Computed values

A Hg-for-Ga substitution (HgGa) (site 3 of 6) in Ga₆TeSe₂S₃ (space group P3m1, No. 156) (1 of 18 replaced) was studied in OFR2 (remark: doubtful: it includes the strain energy of another functional's geometry), where its substitution energy E_sub equals 1.4 eV.
Within PBEsol, a Hf-for-Nb substitution (HfNb) (site 3 of 3) in Nb₄Ti₂N₃ (space group Cm, No. 8) (1 of 12 replaced) is found to have a substitution energy E_sub of -0.2 eV.
A Ti-for-Zr substitution (TiZr) in CuPd₉Zr₂ (space group P4/mmm, No. 123) (1 of 4 replaced) was studied in PET-OMat-S (machine-learned potential), where its substitution energy E_sub equals 0.8 eV.
An As-for-Se substitution (AsSe) (site 1 of 2) in Pb₃SSe₂ (space group P-1, No. 2) (1 of 8 replaced) was studied in SG4 (remark: doubtful), where its substitution energy E_sub equals 1.4 eV.
A S-for-O substitution (SO) in FeRuBa₂O₆ (space group Fm-3m, No. 225) (1 of 24 replaced) was studied in r²SCAN (remark: not the ground state; doubtful), where its substitution energy E_sub equals 3.6 eV.
Within PET-OMat-S (machine-learned potential), an In-for-Y substitution (InY) in YB₄ (space group P4/mbm, No. 127) (1 of 8 replaced) is found to have a substitution energy E_sub of 5.3 eV.
Within r²SCAN, Ag substituting for Ti in Ruddlesden–Popper Sr3Ti2O7 (space group I4/mmm) (1 in 8) is found to have a substitution energy E_sub of 11.6 eV.
Within LDA, a Si-for-Cu substitution (SiCu) (site 1 of 2) in enargite-type Cu₃SbS₄ (1 of 12 replaced) (remark: doubtful: it includes the strain energy of another functional's geometry) is found to have a substitution energy E_sub of -0.5 eV.
Within PBEsol, a S-for-N substitution (SN) in MgGeN₂ (space group I-42d, No. 122) (1 of 20 replaced) is found to have a substitution energy E_sub of 2.3 eV.
An Au-for-Mn substitution (AuMn) in MnSc₂S₄ (space group C2/m, No. 12) (1 of 4 replaced) was studied in r2SCAN+rVV10 (remark: doubtful: it includes the strain energy of another functional's geometry), where its substitution energy E_sub equals 3.3 eV.
Within r²SCAN, an Au-for-Ti substitution (AuTi) in RhTi₂ (space group I4/mmm, No. 139) (1 of 18 replaced) is found to have a substitution energy E_sub of 0.9 eV.
A Hf-for-Ta substitution (HfTa) in 1T-TaS₂ (space group P-3m1, No. 164) (1 of 9 replaced) was studied in r2SCAN+D3(BJ), where its substitution energy E_sub equals -1.6 eV.
Within PET-OMat-S (machine-learned potential), an In-for-Co substitution (InCo) in fluorite-type CoSi₂ (1 of 16 replaced) is found to have a substitution energy E_sub of 3.9 eV.
A Mn-for-Ti substitution (MnTi) in LiNbO3-type TiZnO₃ (1 of 8 replaced) was studied in HSE06, where its substitution energy E_sub equals 5.0 eV.
Within r2SCAN+SOC, a P-for-Se substitution (PSe) (site 3 of 7) in Zn₈SSe₇ (space group P3m1, No. 156) (1 of 21 replaced) (remark: doubtful: it includes the strain energy of another functional's geometry) is found to have a substitution energy E_sub of 2.0 eV.
A Cu-for-Zn substitution (CuZn) in Zn₂YBaGe₂ (space group P6₃/mmc, No. 194) (1 of 12 replaced) was studied in r²SCAN (remark: doubtful: the cells may be in different spin or electronic states, so their differences needn't come from the stated change), where its substitution energy E_sub equals -0.1 eV.
Within r²SCAN, Zn substituting for Ni (site 3 of 4) in Sc2Ni9Ga (space group P4/mmm) (1 in 36) is found to have a substitution energy E_sub of -0.2 eV.
Within PBEsol, a Mo-for-Ta substitution (MoTa) in TaO₂F (space group Ima2, No. 46) (1 of 8 replaced) is found to have a substitution energy E_sub of 3.6 eV.
An Ag-for-Ni substitution (AgNi) in Al₄NiPt₂Ru (space group I4/mmm, No. 139) (1 of 4 replaced) was studied in r²SCAN, where its substitution energy E_sub equals 1.2 eV.
Mg substituting for Nb (11-fold site) in Nb5Si3 (space group Fmmm) (1 in 20) was studied in HSE06 (remark: doubtful), where its substitution energy E_sub equals 1.9 eV.
Within LDA, an Al-for-Cr substitution (AlCr) in A15 Cr₃Ge (1 of 24 replaced) (remark: doubtful: it includes the strain energy of another functional's geometry) is found to have a substitution energy E_sub of 0.8 eV.
Within rVV10, Pt substituting for Sb (site 3 of 3) in SbTe (space group P-3m1) (1 in 18) (remark: doubtful) is found to have a substitution energy E_sub of 0.7 eV.
Within LDA, Mg substituting for Ge (site 1 of 2) in GeS2 (space group Fdd2) (1 in 12) (remark: doubtful: it includes the strain energy of another functional's geometry) is found to have a substitution energy E_sub of 0.7 eV.
Within HSE06, a P-for-O substitution (PO) (site 5 of 8) in Hf₂BaO₅ (space group C2/m, No. 12) (1 of 30 replaced) (remark: doubtful: it includes the strain energy of another functional's geometry) is found to have a substitution energy E_sub of 6.5 eV.